Zr2Zn3 (P4/mbm) / DFT (PBEsol) / minimum optical phonon frequency ω_min at the Γ point (imaginary modes negative) 59.12 cm-1
Sc2InN (Cmcm) / DFT (PBEsol) / minimum optical phonon frequency ω_min at the Γ point (imaginary modes negative) 55.20 cm-1
Pt2Pd3Zn2 (C2/m) / DFT (PBEsol) / minimum optical phonon frequency ω_min at the Γ point (imaginary modes negative) 83.13 cm-1
In3NiRh2 (P-3m1) / DFT (PBEsol) / minimum optical phonon frequency ω_min at the Γ point (imaginary modes negative) 22.26 cm-1
IrPdSnZn (I-4m2) / SevenNet-0 (machine-learned potential) / minimum optical phonon frequency ω_min at the Γ point (imaginary modes negative) 57.61 cm-1
Ru2Ni2Cu3 (R3m) / DFT (PBEsol) / minimum optical phonon frequency ω_min at the Γ point (imaginary modes negative) 53.63 cm-1
BaSnBi2 (Cmcm) / DFT (PBEsol) / minimum optical phonon frequency ω_min at the Γ point (imaginary modes negative) 27.30 cm-1
Co2Ir (P-6m2) / DFT (PBEsol) (remark: not the ground state) / minimum optical phonon frequency ω_min at the Γ point (imaginary modes negative) 63.78 cm-1
Cu2NiRh (C2/m) / DFT (r2SCAN) / minimum optical phonon frequency ω_min at the Γ point (imaginary modes negative) 114.8 cm-1
As2Ca2Ra (P-3m1) / PET-MAD-S 1.6 (machine-learned potential) / minimum optical phonon frequency ω_min at the Γ point (imaginary modes negative) 55.09 cm-1
AlY2Zn (P4/mmm) / DFT (PBEsol) / minimum optical phonon frequency ω_min at the Γ point (imaginary modes negative) 117.0 cm-1
As2GaIn3Sb2 (C2/m) / PET-MAD-S 1.6 (machine-learned potential) / minimum optical phonon frequency ω_min at the Γ point (imaginary modes negative) -49.75 cm-1
Mo2S6Se4W3 (Cm) / PET-OMat-S+D3(BJ) (machine-learned potential) / minimum optical phonon frequency ω_min at the Γ point (imaginary modes negative) 53.02 cm-1
CuSc2Y (Cmcm) / DFT (PBEsol) / minimum optical phonon frequency ω_min at the Γ point (imaginary modes negative) 74.12 cm-1
Al12Ru (Im-3) / DFT (PBEsol) / minimum optical phonon frequency ω_min at the Γ point (imaginary modes negative) 148.0 cm-1
TiCoNiZn (F-43m) / SevenNet-l3i5 (machine-learned potential) / minimum optical phonon frequency ω_min at the Γ point (imaginary modes negative) 117.9 cm-1